First-principles data

Crystal  Space group  Method  Result  measured
Ba2NpMoO6  No. 87  r2SCAN+U  ΔEf -3.0 eV/atom  -
CaLaFeTaO6  No. 7  r2SCAN+U  abs(m_spin) on Fe (SOC) 3.45 Bohr magnetons  -
AuZn2  Cmcm  r2SCAN meta-GGA  unscreened free-electron (Drude) plasma energy 8.36 eV; lowest unscreened intraband plasma energy over electric-field directions 7.79 eV; energy of the lowest plasmon mode 11.95 eV; −Re(ε)/Im(ε) at a wavelength of 633 nm 0.72; opaque-surface solar absorptance α_sol 25 %; daylight transmittance of a 10 nm film 22 %  -
SrMnFeC2  No. 119  r2SCAN meta-GGA  atomic volume 14 Å^3/atom  -
CsHf2(PO4)3  R-3c  r2SCAN meta-GGA  magnitude of CQ(Hf) 628 MHz; highest NQR transition frequency for Hf 135 MHz; electric field gradient (EFG) Vzz at phosphorus nuclei -0.84 ×10²¹ V/m²; asymmetry parameter of the electric field gradient at P 0.67  -
Ba11InSb9  No. 45  HSE06 hybrid DFT  theoretical band gap 1.2 eV  -
C13H15N3O2  No. 11  HSE06 hybrid DFT  theoretical band gap 2.7 eV  -
YSc2Au  No. 71  r2SCAN meta-GGA  ΔEf -0.4 eV/atom  -
monazite-type calcium sulphate  -  r2SCAN meta-GGA  compression modulus 76 GPa  CaSO4 (anhydrite, Cmcm): bulk modulus = 54 GPa
Ba2RhGa  No. 160  r2SCAN+rVV10  reflectance at 450 nm 45 %; reflectance at 550 nm 53 %; reflectance at 633 nm 45 %; reflectance at 650 nm 46 %  -
CsRbMgBr4  No. 11  r2SCAN+rVV10  conduction-band effective mass 0.36 m0  -
Cu2Au8Ge  Immm  r2SCAN meta-GGA  N(EF) 0.32 per eV per atom  -
CsScS2  No. 166  r2SCAN+rVV10  modulus of elasticity in shear 33.0 GPa; elastic modulus 81.9 GPa; Poisson's ratio 0.24; crystal density 3.94 g/cm^3; bulk modulus −V(∂P/∂V) 52.9 GPa; Ranganathan–Ostoja-Starzewski anisotropy index 0.58  -
Ba2Sn3Sb  Fmmm  r2SCAN meta-GGA  real dielectric function ε1(633 nm) 2.3; imaginary part of the relative permittivity at 633 nm 15  -
Sc2HfRh3  No. 65  r2SCAN meta-GGA  reflectance trough wavelength 420 nm; reflectivity at the dip 30 %  -
Ti6CoSn2  No. 189  r2SCAN meta-GGA  DOS at EF with SOC 0.51 per eV per atom  -